Computed values

hydroxylated (101) surface of α-cristobalite SiO₂, 4.9 OH nm⁻², all single silanols, reaction O-Ni(iPr-amd)* + N2H4 → O-Ni(NHNH2)* + HiPr-amd (co-reactant's ligand exchange; following O-H* + Ni(iPr-amd)2 → O-Ni(iPr-amd)* + HiPr-amd; the grafted Ni is bonded to one O and one OH of the surface; iPr-amd = N,N'-diisopropylacetamidinato), 1.63 nm² simulation cell by HSE06-D3(BJ)//r²SCAN+rVV10 (remark: not checked against measurements; the reference surface isn't in its lowest form; the reference surface relaxed to a lower form; the surface rearranged as it relaxed) -> adsorption energy before reaction (negative if bound) -0.98 eV, reaction energy ΔE, separated reactants → separated products 1.59 eV, ΔE_rxn from the separated reactants to the separated products, at the most favourable site found 0.82 eV, ΔE_rxn from the separated reactants to the adsorbed products, prior to desorption -0.13 eV, energy required to desorb the gaseous product 1.71 eV